DFT results

r²SCAN+rVV10 gives the reaction O-InMe(dmp)* + H2O → O-In(OH)(dmp)* + CH4 (co-reactant's ligand exchange; following O-H* + InMe2(dmp) → O-InMe(dmp)* + CH4; the grafted In is bonded to two OH of the surface; dmp = 3-dimethylaminopropyl) on (010)-oriented β-Ga2O3 with a hydroxylated surface, 5.8 terminal and 5.8 bridge-bonded OH per nm² (1.37 nm² surface cell) an In-O internuclear distance across the new bond in the optimized product structure of 2.12 Å and a H-O internuclear distance across the new bond in the optimized product structure of 1.06 Å.

r²SCAN+rVV10 predicts that the reaction O-H* + InMe2(dmp) → O-InMe(dmp)* + CH4 (first ligand exchange; dmp = 3-dimethylaminopropyl) on α-cristobalite SiO2(101) with a single-silanol surface concentration of 4.9 × 10¹⁴ cm⁻² (1.63 nm² supercell) has a post-reaction bond distance R(In-O) of the newly formed bond of 2.12 Å.